Simulation summary

According to DFT (r2SCAN), Mo3BaTe3 in #176 has a length of lattice vector a of 9.658 angstrom, a unit cell dimension c of 4.599 angstrom, a mass per unit volume of 7.224 g/cc, a mean NN distance of 2.865 angstrom and a closest atom–atom distance of 2.636 angstrom. In the lab, Mo3BaTe3 (P63/m) shows a = 9.41, c = 4.57 Å. At the DFT (r2SCAN) level, Cd_Bi in tetragonal zircon VBiO4 in #141 (on 1 of 6 sublattice sites) shows a length of lattice vector a of 7.239 angstrom, a unit cell dimension c of 6.430 angstrom, a mean distance between the dopant and its 8 nearest neighbours of 2.448 angstrom and a volumetric strain based on volume per atom of -2.274 %. At the hybrid DFT (HSE06) level, BiCsSSe in #160 shows a length of lattice vector a of 4.258 angstrom, a unit cell dimension c of 24.67 angstrom, a mass per unit volume of 5.825 g/cc, a mean NN distance of 3.046 angstrom and an average distance from Se to its 3 nearest neighbors of 2.952 angstrom. According to DFT (r2SCAN), Zn_Si in Ba3SiO5 in #140 (on 1 of 4 sublattice sites) has a length of lattice vector a of 7.254 angstrom, a unit cell dimension c of 11.50 angstrom, a mean distance between the dopant and its 4 nearest neighbours of 1.887 angstrom and a volumetric strain based on volume per atom of 0.760 %.